DFT results

Q: What does PBEsol+DMFT give for the (110) surface of Mg2Nb2O7 [C2/m, no. 12] (film 5.2 angstroms in thickness)?
A: The largest paramagnetic-state d-shell local moment at long times is 0.000 μ_B and the maximum equal-time d-shell moment is 1.384 μ_B.

Q: What does DFT-LDA give for a V_{Ag}[0] center (site 3 of 4) in Ag9AlZn2 [P4/mmm, no. 123] (24-site supercell)?
A: The average DOS within approximately ±0.4 eV of the Fermi level is 0.292 states/eV per atom.

Task: estimate the DFT-LDA result for Ga2NiV [P4/mmm, no. 123] (remark: doubtful: it includes the strain energy of another functional's geometry).
Answer: ΔH_f -0.33 eV atom⁻¹

Q: What does WC give for the (001) surface of ordered In0.5Ga0.5AlO3 [C2/c, no. 15] (film 10.4 angstroms in thickness) (remark: doubtful: it includes the strain energy of another functional's geometry)?
A: The specific surface energy is 1.25 J/m².

Q: What does r2SCAN meta-GGA give for CSb3Zr5 [P63/mcm, no. 193]?
A: The lattice parameter a is 8.406 Å and the lattice constant c is 5.867 Å.

Q: What does HSE06 hybrid DFT give for a N_{i}[0] center in N2Y3 [R-3m, no. 166] (35-site supercell)?
A: The average DOS within approximately ±0.4 eV of the Fermi level is 0.398 states/eV per atom.

Task: estimate the DFT (PBEsol) result for the (010) surface of NaAlSe2 [C2/c] (4.4 Å film).
Answer: ionisation energy 5.81 eV

Task: estimate the r2SCAN meta-GGA result for the (010) surface of PtTa5 [Cmmm, no. 65] (film 20.2 angstroms in thickness).
Answer: average DOS within approximately ±0.2 eV of the Fermi level 0.892 states/eV per atom